C18H4I4N4S4 (P-1) | DFT (LDA) (remark: doubtful) | conduction-band effective mass 1.58 mₑ
Ga2AlB2N5 (Imm2) | DFT (LDA) | conduction-band effective mass 0.44 mₑ
Sn3As4 (P-43m) | MS2 | conduction-band effective mass 0.21 mₑ
MgZn3Se3Te (Amm2) | DFT-PBEsol | conduction-band effective mass 0.11 mₑ
BaSrCuAsO (P-1) | DFT (r2SCAN) | conduction-band effective mass 0.75 mₑ
vacancy-ordered double perovskite Rb2SeBr6 (Fm-3m), uniaxial [111] strain of +1.2% | DFT (LDA) (remark: doubtful) | conduction-band effective mass 0.43 mₑ
orthorhombic strontium zirconium trioxide (Pnma), +1% equibiaxial strain in (100) | hybrid DFT (HSE06) | conduction-band effective mass 0.64 mₑ
ScInS2 (P6_3/mmc) | DFT (r2SCAN) | conduction-band effective mass 0.41 mₑ
orthorhombic LaInO3 (Pnma), +1.2% biaxial strain in the (001) plane | DFT-PBEsol | conduction-band effective mass 0.47 mₑ
C4H8N2O2Se (P-1), uniaxial [010] strain of +3% | HSE06+D3 (remark: doubtful: the differences between the cells may be largely numerical noise or rounding) | conduction-band effective mass 3.16 mₑ
KHSe (P2_1/m) | DFT (r2SCAN) (remark: doubtful: it relaxed to a cell whose proportions differ from the given one's by over 8%) | conduction-band effective mass 0.37 mₑ
Ga4Se3S (P6_3mc) | EV93 | conduction-band effective mass 0.21 mₑ
ScN (scandium(III) nitride) (P4_2/mnm) | mTASK | conduction-band effective mass 0.58 mₑ
BiAgSeTe (R-3m) | DFT (r2SCAN) | conduction-band effective mass 0.14 mₑ
Ca2CrO3I (P4/nmm), at the lattice parameters of Ca2CrO3Br | HSE06+D3(BJ) | conduction-band effective mass 1.55 mₑ
C10H6Cl2N2S2 (P-1) | DFT (r2SCAN) | conduction-band effective mass 1.10 mₑ
CaBPO5 (P3121) | LAK | conduction-band effective mass 0.51 mₑ
ZrTiSnS6 (R3) | GLLB-SC | conduction-band effective mass 0.79 mₑ
CsBaAs (P-62m) | DFT (r2SCAN) | conduction-band effective mass 0.22 mₑ
Sc2Hg3Sb4 (P-43m), uniaxial [110] strain of +1.2% | revTPSS | conduction-band effective mass 0.42 mₑ
Pb2Mg2SSe3 (P4mm) | DFT (r2SCAN) (remark: doubtful) | conduction-band effective mass 0.46 mₑ
KAlSe2 (I-42d) | hybrid DFT (HSE06) | conduction-band effective mass 0.27 mₑ
Ba2Mg2Sb3 (C2/m), uniaxial [001] strain of +0.5% | DFT-PBEsol (remark: doubtful: the gap is so narrow that the bands may be inverted) | conduction-band effective mass 0.38 mₑ
WMoO6, freestanding sheet, biaxially strained in plane by +1.6% | DFT (LDA) | conduction-band effective mass 0.71 mₑ
CH4N2O (P2_12_12), P = 1 GPa | PBEsol+D3(BJ) (remark: doubtful) | conduction-band effective mass 2.92 mₑ
W2Mo2S2Te5Se (Cm), +1.5% equibiaxial strain in (001) | r2SCAN+D3(BJ) | conduction-band effective mass 0.62 mₑ
Li2MgZnN2 (R3m) | mTASK | conduction-band effective mass 0.25 mₑ
WOBr2I2 (P1) | DFT (LDA) | conduction-band effective mass 0.37 mₑ
Al6GaP4As3 (R3m), +1.6% equibiaxial strain in (0001) | DFT (r2SCAN) | conduction-band effective mass 0.35 mₑ
C18H10Cl2 (P-1), at 6 GPa | rev-vdW-DF2 (remark: doubtful) | conduction-band effective mass 3.79 mₑ
Sc6YGaN8 (C2) | DFT (r2SCAN) (remark: doubtful) | conduction-band effective mass 0.29 mₑ
Li2CaPbCl6 (R3) | DFT-PBEsol | conduction-band effective mass 1.07 mₑ